{"compound": "clean (100) surface of TiN", "system": "inhibitor layer of 1,2-ethanedithiol (bound by ethanedithiol → C2H5S2* + ½ H2), 1.78 nm² supercell", "method": "rev-vdW-DF2//r²SCAN+rVV10", "remark": "r2SCAN+rVV10 missed its lab check on layers' densities and losses", "reaction energy per newly adsorbed molecule as the surface density rises from 0 to 0.6 molecules/nm² [eV]": -1.77, "reaction energy per newly adsorbed molecule as the surface density rises from 0.6 to 1.1 molecules/nm² [eV]": -1.90, "reaction energy per newly adsorbed molecule as the surface density rises from 1.1 to 1.7 molecules/nm² [eV]": -1.79, "reaction energy per newly adsorbed molecule as the surface density rises from 1.7 to 2.2 molecules/nm² [eV]": -1.94, "reaction energy per newly adsorbed molecule as the surface density rises from 2.2 to 2.8 molecules/nm² [eV]": -1.92, "reaction energy per newly adsorbed molecule as the surface density rises from 2.8 to 3.4 molecules/nm² [eV]": -1.45}
{"compound": "non-crystalline HfO2 with 6.7 surface OH groups per square nanometer", "system": "inhibitor layer of methanesulfonic acid (bound by MeSO3H + OH* → CH3SO3* + H2O), 1.19 nm² supercell", "method": "r²SCAN+rVV10", "remark": "this method missed its lab check on layers' densities and losses; one patch of a glass that a learned potential made", "reaction energy per newly adsorbed molecule as the surface density rises from 0 to 0.8 molecules/nm² [eV]": -1.36, "reaction energy per newly adsorbed molecule as the surface density rises from 0.8 to 1.7 molecules/nm² [eV]": -1.14, "reaction energy per newly adsorbed molecule as the surface density rises from 1.7 to 2.5 molecules/nm² [eV]": -1.19, "reaction energy per newly adsorbed molecule as the surface density rises from 2.5 to 3.3 molecules/nm² [eV]": -0.87, "reaction energy per newly adsorbed molecule as the surface density rises from 3.3 to 4.2 molecules/nm² [eV]": -0.42, "reaction energy per newly adsorbed molecule as the surface density rises from 4.2 to 5 molecules/nm² [eV]": 0.07}
{"compound": "clean tungsten (110) surface", "system": "ordered monolayer of the thiol C12H26S (R-SH → RS* + ½ H2, R = dodecyl)", "method": "BEEF-vdW on rev-vdW-DF2 geometries", "remark": "not checked against measurements; a small difference, which magnifies errors", "incremental reaction energy per added molecule (3.54 → 4.04 nm⁻², negative if exothermic) [eV]": -1.7, "incremental reaction energy per added molecule (4.04 → 4.72 nm⁻², negative if exothermic) [eV]": -3.2}
{"compound": "bare α-Al2O3(0001)", "system": "ordered monolayer of the thiol C12H23F3S (R-SH → RS* + H*, R = 12,12,12-trifluorododecyl, H* on a surface anion)", "method": "rev-vdW-DF2", "remark": "not checked against measurements; a small difference, which magnifies errors; at one density or more, includes a rearrangement of the surface; at one density or more, a surface atom has sunk, which raises the work function, and another form may be as low", "incremental reaction energy per added molecule (3.41 → 3.83 nm⁻², negative if exothermic) [eV]": -1.7}
{"compound": "a-Si3N4 with 4.3 NH2/nm² and 4.3 NH/nm²", "system": "inhibitor layer of butanoic acid (bound by nPrCOOH + NH2* → C4H7O2* + NH3), 1.16 nm² supercell", "method": "optB88-vdW//r²SCAN+rVV10", "remark": "r2SCAN+rVV10 missed its lab check on layers' densities and losses; one patch of a glass that a learned potential made; the slab has a lower form", "reaction energy per newly adsorbed molecule as the surface density rises from 0 to 0.9 molecules/nm² [eV]": -0.98, "reaction energy per newly adsorbed molecule as the surface density rises from 0.9 to 1.7 molecules/nm² [eV]": -0.79, "reaction energy per newly adsorbed molecule as the surface density rises from 1.7 to 2.6 molecules/nm² [eV]": -0.79, "reaction energy per newly adsorbed molecule as the surface density rises from 2.6 to 3.4 molecules/nm² [eV]": -0.60, "reaction energy per newly adsorbed molecule as the surface density rises from 3.4 to 4.3 molecules/nm² [eV]": -0.76}
{"compound": "pristine Cu(111)", "system": "inhibitor layer of benzotriazole (bound by benzotriazole → C6H4N3* + ½ H2), 1.48 nm² supercell", "method": "r²SCAN+rVV10", "remark": "this method missed its lab check on layers' densities and losses", "reaction energy per newly adsorbed molecule as the surface density rises from 4 to 4.7 molecules/nm² [eV]": -0.94, "reaction energy per newly adsorbed molecule as the surface density rises from 4.7 to 5.4 molecules/nm² [eV]": 0.37}
{"compound": "unmodified ZrO2(-111) in the monoclinic phase", "system": "ordered monolayer of the phosphonic acid C18H39O3P (R-PO(OH)2 → RPO3H* + H*, R = octadecyl, H* on a surface anion)", "method": "BEEF-vdW on rev-vdW-DF2 geometries", "remark": "not checked against measurements; a small difference, which magnifies errors; at one density or more, a proton has passed between the heads, so the equation gives their average form; at one density or more, protons moved, so the layer isn't quite the equation's product", "incremental reaction energy per added molecule (2.25 → 4.51 nm⁻², negative if exothermic) [eV]": -1.7}
{"compound": "bare anatase TiO2(101)", "system": "ordered monolayer of the phosphonic acid C8H19O3P (R-PO(OH)2 → RPO3H* + H*, R = octyl, H* on a surface anion)", "method": "optB88-vdW on rev-vdW-DF2 geometries", "remark": "not checked against measurements; a small difference, which magnifies errors; at one density or more, protons moved, so the layer isn't quite the equation's product", "incremental reaction energy per added molecule (3.45 → 5.17 nm⁻², negative if exothermic) [eV]": -2.4}
{"compound": "non-crystalline SiO2 with 4.1 surface OH groups per square nanometer", "system": "inhibitor layer of HCOOH (bound by HCOOH + OH* → CHO2* + H2O), 1.45 nm² supercell", "method": "HSE06-D3(BJ)//r²SCAN+rVV10", "remark": "r2SCAN+rVV10 missed its lab check on layers' densities and losses; one patch of a glass that a learned potential made; the slab has a lower form", "reaction energy per newly adsorbed molecule as the surface density rises from 0 to 0.7 molecules/nm² [eV]": -0.06, "reaction energy per newly adsorbed molecule as the surface density rises from 0.7 to 1.4 molecules/nm² [eV]": 0.20, "reaction energy per newly adsorbed molecule as the surface density rises from 1.4 to 2.1 molecules/nm² [eV]": 0.25, "reaction energy per newly adsorbed molecule as the surface density rises from 2.1 to 2.8 molecules/nm² [eV]": 0.31, "reaction energy per newly adsorbed molecule as the surface density rises from 2.8 to 3.4 molecules/nm² [eV]": 0.39}
{"compound": "unmodified WO3(001) in the monoclinic phase", "system": "ordered monolayer of the phosphonic acid C18H39O3P (R-PO(OH)2 → RPO3H* + H*, R = octadecyl, H* on a surface anion)", "method": "optB88-vdW on rev-vdW-DF2 geometries", "remark": "not checked against measurements; a small difference, which magnifies errors; at one density or more, protons moved, so the layer isn't quite the equation's product", "incremental reaction energy per added molecule (1.84 → 3.69 nm⁻², negative if exothermic) [eV]": -4.2}
{"compound": "wurtzite CoO(0001) with 5.7 bridging OH per nm² (a model of cobalt's native oxide)", "system": "inhibitor layer of butanethiol (bound by BuSH + OH* → C4H9S* + H2O), 1.40 nm² cell", "method": "optB88-vdW//r²SCAN+rVV10", "remark": "r2SCAN+rVV10 missed its lab check on layers' densities and losses; this method nearly closes the oxide's gap", "reaction energy per newly adsorbed molecule as the surface density rises from 0 to 0.7 molecules/nm² [eV]": -1.01, "reaction energy per newly adsorbed molecule as the surface density rises from 0.7 to 1.4 molecules/nm² [eV]": -1.02, "reaction energy per newly adsorbed molecule as the surface density rises from 1.4 to 2.1 molecules/nm² [eV]": -1.06, "reaction energy per newly adsorbed molecule as the surface density rises from 2.1 to 2.8 molecules/nm² [eV]": -1.03, "reaction energy per newly adsorbed molecule as the surface density rises from 2.8 to 3.6 molecules/nm² [eV]": -0.50, "reaction energy per newly adsorbed molecule as the surface density rises from 3.6 to 4.3 molecules/nm² [eV]": -1.11}
{"compound": "OH-terminated a-MoO3 (4.1 OH/nm²) as a model for molybdenum native oxide", "system": "inhibitor layer of acetic acid (bound by AcOH + OH* → C2H3O2* + H2O), 1.46 nm² supercell", "method": "rev-vdW-DF2//r²SCAN+rVV10", "remark": "r2SCAN+rVV10 missed its lab check on layers' densities and losses; one patch of a glass that a learned potential made; the full layer is unfavourable at 200 °C and 100 Pa", "reaction energy per newly adsorbed molecule as the surface density rises from 3.4 to 4.1 molecules/nm² [eV]": 0.58}
{"compound": "clean gold (111) surface", "system": "ordered monolayer of the phosphonic acid C18H39O3P (R-PO(OH)2 → RPO3H* + ½ H2, R = octadecyl)", "method": "r²SCAN+rVV10 on rev-vdW-DF2 geometries", "remark": "not checked against measurements; without the herringbone reconstruction; a small difference, which magnifies errors", "incremental reaction energy per added molecule (3.43 → 3.92 nm⁻², negative if exothermic) [eV]": -2.4, "incremental reaction energy per added molecule (3.92 → 4.58 nm⁻², negative if exothermic) [eV]": -2.5}
{"compound": "pristine Ru(0001)", "system": "inhibitor layer of hexamethyldisilazane (bound by SiMe3(NHSiMe3) → Si2C6H18N* + ½ H2), 1.57 nm² supercell", "method": "RPBE//r²SCAN+rVV10", "remark": "r2SCAN+rVV10 missed its lab check on layers' densities and losses", "reaction energy per newly adsorbed molecule as the surface density rises from 0 to 0.6 molecules/nm² [eV]": 1.08, "reaction energy per newly adsorbed molecule as the surface density rises from 0.6 to 1.3 molecules/nm² [eV]": 0.99, "reaction energy per newly adsorbed molecule as the surface density rises from 1.3 to 1.9 molecules/nm² [eV]": 1.48}
{"compound": "pristine Mo(110)", "system": "inhibitor layer of methoxytrimethylsilane (bound by SiMe3(OMe) → SiC4H11O* + ½ H2), 1.54 nm² supercell", "method": "RPBE//r²SCAN+rVV10", "remark": "r2SCAN+rVV10 missed its lab check on layers' densities and losses; its electronic state is in doubt", "reaction energy per newly adsorbed molecule as the surface density rises from 2.6 to 3.3 molecules/nm² [eV]": 3.19}
{"compound": "clean cobalt (0001) surface", "system": "ordered monolayer of the amine C12H27N (R-NH2 → RNH2*, R = dodecyl)", "method": "optB88-vdW on rev-vdW-DF2 geometries", "remark": "not checked against measurements; a small difference, which magnifies errors", "incremental reaction energy per added molecule (3.81 → 4.76 nm⁻², negative if exothermic) [eV]": -2.0, "incremental reaction energy per added molecule (4.76 → 5.44 nm⁻², negative if exothermic) [eV]": -1.7}